MACE-MPA-0+D3(BJ) (machine-learned potential) predicts that Sr₆PbSnO₂ in No. 123 (remark: without LO-TO splitting) has a highest zone-center phonon of 335 cm-1.